Compound	Symmetry	System	Theory	Theoretical band gap [eV]	measured
RbSr2AsI2	P-6m2	-	DFT (r2SCAN)	1.18	-
Cu2PbZrSe4	Pm	-	HSEsol	0.54	-
InGa2AlSb4	Pmm2	-1.6% biaxial strain in the (001) plane	mBJ	0.90	-
monoclinic ZrTiV2Co4Si4	Pm	+2% biaxial strain in the (001) plane	DFT (r2SCAN)	0.00	-
orthorhombic Ba2SbVO6	Amm2	on the lattice of Pb2SbVO6	DFT (r2SCAN)	1.55	-
rock-salt NaF	-	-	GW (G0W0@PBE)	10.42	band gap 11.5 eV (approximate)
monoclinic TiPtS2Se2	P2/m	-	hybrid DFT (HSE06)	0.72	-
K3VO4	I-42m	-	DFT-PBEsol	3.75	-
hexagonal ZrW4C5	P-6m2	-	DFT (r2SCAN)	0.00	-
monoclinic IrPt3Ni4Si8	Pm	-0.8% uniaxial strain along [100]	SCAN	0.00	-
monoclinic Pb3S2Se	Cm	-	LDA (VWN)	0.34	-
orthorhombic CrTaS4	Cmmm	-0.75% uniaxial strain along [010]	DFT-PBEsol	0.00	-
orthorhombic CaTi2O5	Cmcm	-	hybrid DFT (HSE06)	4.63	-
rhombohedral HgSnSiO	R3m	-	HSEsol	0.00	-
orthorhombic NbV3O8	Cmmm	+4.5% shear strain between [001] and [100]	SCAN	0.00	-
tetragonal NaAgSe	P4/nmm	-0.75% biaxial strain in the (001) plane	DFT (LDA)	0.00	-
SnGeO4	Pmn21	-	r2SCANh	2.58	-
Co3Pd	P-3m1	+3% uniaxial strain along [0001]	DFT-PBEsol	0.00	-
monoclinic Sr2PdZnSi6	Cm	-	rVV10	0.00	-
TaWGe	P3m1	-	LAK	0.00	-
Rh2O3(II)-type Ga2O3	-	-	HSE06@PBE	4.14	Ga2O3 (monoclinic, C2/m): band gap 4.9 eV
rhombohedral ScInGa2O6	R3	-	HSEsol	4.10	-
tetragonal GaSn	I-4m2	-	LDA (VWN)	0.00	-
C14 ZrMn2	P63/mmc	no spin	DFT-PBE	0.00	-
As2S3	-	2D sheet, on the lattice of As2Se3	PBE+D3(BJ)	0.75	-
LuBiAl2O6	R3	-2.4% biaxial strain in the (0001) plane	PBEsol+D3	3.02	-
cubic ordered In0.5Al0.5	Pm-3m	-	SCAN	0.00	-
chalcopyrite ZnGeP2	I-42d	-	DFT-PBE	1.14	band gap 2.2 eV
WSnO4	Pnna	+1.2% biaxial strain in the (010) plane	DFT (r2SCAN)	1.54	unstrained WSnO4 (α (orthorhombic), Pnna): band gap 1.7 eV (indirect, approximate)
trigonal TiO2	P3121	+1% uniaxial strain along [11-20], other dimensions held	PBE0	5.79	unstrained TiO2 (phase not stated): band gap 3.0 eV (298 K)
trigonal PtIrAgCu	P3m1	-	DFT (r2SCAN)	0.00	-
monoclinic SnSi2O6	C2	-1.5% uniaxial strain along [100], other dimensions held	DFT (LDA)	3.08	-